Computed values

compound, case, functional, remark, result
Si–O scission in Si(OH)₃-OH(aq) by F⁻(aq), "3 further explicit waters, etchant at 1 mol/L, associative path", ωB97M-V/SMD//B3LYP-D4, this method missed its lab check, "E_el(reactant complex) − E_el(separated reactants) -61.3 kJ mol⁻¹; electronic energy of the first transition state (Si-F bond formation) relative to the separated reactants -40.5 kJ mol⁻¹; E_elec rel. to isolated reactants (INT, adduct) -52.1 kJ mol⁻¹; ΔE‡_elec (separated reactants → TS2, Si–O bond rupture, 2 × H transfer) 1.3 kJ mol⁻¹; electronic energy ΔE of the product complex referenced to the free reactants -44.3 kJ mol⁻¹"
Ge–O bond cleavage in GeCl₂(OH)-OGeH₃ (a cluster model of GeO₂) by OH⁻ in aqueous solution, "3 further explicit waters, etchant at 1 mol/L, associative path", ωB97M-V/SMD//B3LYP-D4, this method missed its lab check, "E_el(reactant complex) − E_el(separated reactants) -97.3 kJ mol⁻¹; E_el(TS1) − E_el(separated reactants) for Ge–O bond formation with 2 H transfers -50.6 kJ mol⁻¹; electronic energy of the first intermediate (adduct) relative to the separated reactants -142.1 kJ mol⁻¹; E_el(TS2, Ge–O forming) − E_el(separated reactants) -113.5 kJ mol⁻¹; E_el(INT2, adduct) − E_el(separated reactants) -117.0 kJ mol⁻¹; electronic energy of TS3 (3 H transfers) relative to the separated reactants -81.2 kJ mol⁻¹"
water attack on cluster-modeled Ga₂O₃ (Ga(OH)F(H₂O)-OGa(OH)₂(H₂O)) with Ga-O bond rupture in aqueous solution, "3 further explicit waters, in pure water, hydrolysis", ωB97M-V/SMD//B3LYP-D4, "this method missed its lab check; includes the metal's uptake of water; the metal may hold too few waters; forms with a further bridge, which can be much lower, were left out", E_el(reactant complex) − E_el(separated reactants) -72.9 kJ mol⁻¹; ΔE‡ for Ga–O cleavage relative to separated reactants -49.8 kJ mol⁻¹; electronic energy ΔE of the product complex referenced to the free reactants -61.1 kJ mol⁻¹
Si–N scission reaction between F⁻ and a water-solvated silicon nitride cluster (Si(NH₂)₂F-NHSiH₃), "4 further explicit waters, etchant at 1 mol/L, associative path", ωB97M-V/SMD//B3LYP-D4, this method missed its lab check, "E_el(reactant complex) − E_el(separated reactants) -46.4 kJ mol⁻¹; ΔE_elec of TS1 (Si–O formation, H transfer) vs. separated reactants -10.6 kJ mol⁻¹; electronic energy of the first intermediate (adduct) relative to the separated reactants -25.2 kJ mol⁻¹; ΔE(TS2, 2 H transfers) relative to separated reactants -3.8 kJ mol⁻¹; E_el(INT2, adduct) − E_el(separated reactants) -97.2 kJ mol⁻¹; ΔE‡_elec (separated reactants → TS3, Si–F bond formation) -29.7 kJ mol⁻¹"
H₃PO₄-assisted hydrolysis of the Si-Br bond of Si(SiH₃)₃-Br (cluster model of halogen-etched Si) in water, "3 further explicit waters, etchant at 1 mol/L, associative path", ωB97M-V/SMD//B3LYP-D4, this method missed its lab check, "E_el(reactant complex) − E_el(separated reactants) -39.6 kJ mol⁻¹; E_elec rel. to isolated reactants (INT, adduct) -39.4 kJ mol⁻¹; ΔE‡_elec (separated reactants → TS2, Si–Br bond rupture, 2 × H transfer) -31.2 kJ mol⁻¹; electronic energy ΔE of the product complex referenced to the free reactants -43.4 kJ mol⁻¹"
H₃PO₄-mediated In–As bond scission in the InAs model cluster InCl₂(H₂O)-AsH₂ in water, "3 further explicit waters, etchant at 1 mol/L, a path on which the metal first binds the new group", ωB97M-V/SMD//B3LYP-D4, this method missed its lab check; includes the metal's uptake of water; the metal may hold too few waters, E_el(reactant complex) − E_el(separated reactants) -53.6 kJ mol⁻¹; electronic energy of the first transition state (In-O bond formation) relative to the separated reactants -44.5 kJ mol⁻¹; relative electronic energy of IM1 with the bond uncleaved and a new non-water group on the metal center (separated reactants as zero) -59.3 kJ mol⁻¹; electronic energy ΔE of the second TS (transfer of H) measured from the separated reactants 0.1 kJ mol⁻¹; E_el(INT2) − E_el(separated reactants) with the bond intact and a new non-H2O ligand on the metal -62.7 kJ mol⁻¹; electronic energy of the third transition state (In–As bond breaking) with respect to the separated reactants -36.3 kJ mol⁻¹
Ge–Ge bond scission by OH⁻ in water for the germanium model cluster GeH₂(GeH₃)–GeH₃, "3 further explicit waters, etchant at 1 mol/L, direct path with no adduct", ωB97M-V/SMD//B3LYP-D4, this method missed its lab check, E_el(reactant complex) − E_el(separated reactants) -23.4 kJ mol⁻¹; relative electronic energy of the bond-cleaved intermediate with a new group on the central atom (separated reactants as zero) 20.4 kJ mol⁻¹; electronic energy ΔE of the second TS (transfer of H) measured from the separated reactants 63.9 kJ mol⁻¹; electronic energy ΔE of the product complex referenced to the free reactants -7.3 kJ mol⁻¹
B–N bond cleavage in B(OH)₂-NHSiH₃ (a cluster model of SiBN) by HF₂⁻ in aqueous solution, "3 further explicit waters, etchant at 1 mol/L, associative path", ωB97M-V/SMD//B3LYP-D4, this method missed its lab check, "E_el(reactant complex) − E_el(separated reactants) -40.9 kJ mol⁻¹; ΔE_elec of TS1 (B–F formation, H transfer) vs. separated reactants 10.2 kJ mol⁻¹; electronic energy of the first intermediate (adduct) relative to the separated reactants -18.0 kJ mol⁻¹; ΔE(TS2, 2 H transfers) relative to separated reactants 10.3 kJ mol⁻¹; E_el(INT2, adduct) − E_el(separated reactants) -63.2 kJ mol⁻¹; electronic energy of the third transition state (B–N bond breaking) with respect to the separated reactants -41.9 kJ mol⁻¹"